Formula & Symmetry & Case & Theory & Remark & top zone-centre optical mode [cm^-1] \\
\hline
TiSiC2 & #156 & +1% biaxial strain in the (0001) plane & DFT-LDA & without LO-TO splitting & 729 \\
aluminum chloride & #12 & -2.25% biaxial strain in the (001) plane & PBE+D3(BJ) & without LO-TO splitting & 458 \\
Fe4CoPt2Ni & #160 & - & MACE-MPA-0 (machine-learned potential) & without LO-TO splitting & 225 \\
KLaHf2S6 & P4/mmm & - & DFT (PBEsol) & without LO-TO splitting & 451 \\